Computed values

| Compound | Space group | Method | Volume per atom [A^3/atom] |
|---|---|---|---|
| B2 Mg1 N2 | R-3m, #166 | r2SCAN+rVV10 | 7.2 |